DFT results

We ran r2SCAN on an O atom (bonded to 1 In, 2 Ga and 1 Zn; to 2 Ga and 1 Zn without the defect; 3.69 Å from the defect) at interstitial H (charge -1; as H on metal; nearest metals In at 1.7 Å, Ga at 1.9 Å, Ga at 2.9 Å, In at 3.4 Å and In at 3.5 Å) in amorphous InGaZnO4 (remark: such values missed their lab check; a learned potential made the glass; usually not the lowest form at this charge) and found that its ¹⁷O quadrupolar coupling constant C_Q is 1.42 MHz and its quadrupole asymmetry parameter η is 0.47.